Calculated properties

- interstitial H near the interface of amorphous SiO2 on amorphous InGaZnO4, 1.0 Å into the amorphous InGaZnO4 from interface 1, bonded to 1 O at charge +1, bonded to 2 Ga at charge -1: TASK (remark: one site in one model; one charge is only metastable; the same calculation in HSE06 missed its lab check) Fermi level above the amorphous InGaZnO4 VBM at which charge states +1 and 0 have equal formation energy 4.78 eV
- oxygen vacancy (V_O) close to the interface between amorphous Al2O3 and amorphous InGaZnO4, at a depth of 5.1 Å in amorphous Al2O3 from interface 2: TASK (remark: one site in one model; one charge is only metastable; includes a wider rearrangement of the stack; a lower structure may be missing; the same calculation in HSE06 missed its lab check) Fermi level above the amorphous InGaZnO4 VBM at which charge states +2 and +1 have equal formation energy 4.52 eV, Fermi level above the amorphous InGaZnO4 VBM at which charge states +2 and 0 have equal formation energy 3.50 eV